| crystal | system | functional | remark | net Bader charge of the carbon atom in the ground state [e] | Bader charge on core-ionised C, counting the hole's positive charge [e] | adsorbate's uptake of Bader electrons in response to core ionisation (overstates the charge transfer) | difference between the highest and lowest initial-state C 1s shifts of like atoms [eV] |
|---|---|---|---|---|---|---|---|
| amorphous HfO2 with 6.7 OH per nm² | C atom (bonded to 3 H and Si; one of 3 alike) of intact adsorbed SiMe3F, coverage 0.84 per nm² | r2SCAN on r2SCAN+rVV10 geometries | one small patch, and a learned potential made the glass | -0.82 | -1.44 | 0.07 | 0.39 |